Calculated properties

Crystal, Symmetry, System, Method, Remark, Result
monoclinic scandium copper gallium oxide (ScCu2GaO4), C2/m, -, PBEsol+U, doubtful, m_h* (harmonic average over directions) 3.106 m₀
hexagonal indium tantalum carbide (InTaC2), P6_3mc, constrained to the InVC2 lattice, GW (G₀W₀@PBE), -, calculated energy gap 0.67 eV